Simulation summary

formula & case & theory & ECN of Zn & average bond length lav of Zn [Å] & ECN of In & average bond length lav of In [Å] & ECN of Na & average bond length lav of Na [Å] \\
\hline
zinc blende ZnO with Na on 25% of the cation sites and In on 25% of the cation sites & stress-free, one quasi-random Zn24Na12In12O48 cell & r2SCAN+rVV10 & 3.8 & 1.967 & 3.9 & 2.065 & 3.9 & 2.219 \\